DFT results

Within DFT (PBEsol), an isolated Au adatom at the B-type step (triangular microfacet) on Rh(111) is found to have a distance to the nearest Rh atom at the step's foot of 2.68 Å, a Bader charge at the foot of the step of -0.21 e and an absolute Hirshfeld spin magnetic moment at the base of the step of 0.00 Bohr magnetons.
Co/Rh(2 ML)/Cu(111) (single adatom, pseudomorphic film) was studied in r2SCAN+rVV10 (remark: probably depends on the cell's size; the slab's magnetism may be an artefact; the added element's arrangement is assumed), where its nearest Rh neighbor distance at the minimum-energy binding site equals 2.46 Å, its adatom height at the lowest-energy site, relative to the outermost atom of the clean surface equals 1.53 Å, its Bader partial charge at the energetically preferred site equals 0.43 e and its absolute Hirshfeld spin moment of the adatom at its most stable site equals 2.35 Bohr magnetons.